Q: What does DFT-HSE06 give for TiZrVS6 (P3m1, No. 156) (in the HfZrVS6 lattice)?
A: The theoretical E_gap is 0.21 eV.

Q: What does DFT-r2SCAN give for ordered Y2Se0.5Te2.5 (C2/m, No. 12) (-2.4% (010) biaxial strain)?
A: The theoretical E_gap is 0.00 eV.

Q: What does HISS give for Fe8Co4SnGe3 (P-43m, No. 215)?
A: The electronic density of states near the Fermi level (within about 0.4 eV) is 0.385 states/eV per atom, the spin polarization ratio near the Fermi energy is -50.90 % and the maximum site-projected spin moment is 3.176 μB.

Q: What does DFT-PBEsol give for Mn2N (P-31m)?
A: The incompressibility is 226 GPa.

Task: estimate the DFT-PBEsol result for V4Fe7RhSi4 (P-43m, No. 215) (in the Mn4Fe7RhSi4 lattice).
Answer: magnetization M 0.25 μB per atom

Q: What does BEEF-vdW give for YPt3B2 (P6/mmm) (on the lattice of YRu3B2)?
A: The theoretical E_gap is 0.00 eV.

Q: What does DFT-r2SCAN give for Ti2Si2O7 (C2/m, No. 12) (+1.5% [010] uniaxial strain) (remark: doubtful: it relaxed to a cell whose proportions differ from the given one's by over 8%)?
A: The cell volume per atom is 11.1 A^3/atom.

Q: What does DFT-r2SCAN give for Ni3Li (Pmm2, No. 25) (remark: without LO-TO splitting)?
A: The maximum zone-center phonon frequency (no LO-TO splitting) is 479 cm-1.